DFT results

Y2In2Se3S3 [Cm] by DFT-LDA (remark: doubtful: it includes the strain energy of another functional's geometry) => energy of mixing from YInSe3 and YInS3 in the P3m1 structure 3.988 meV/atom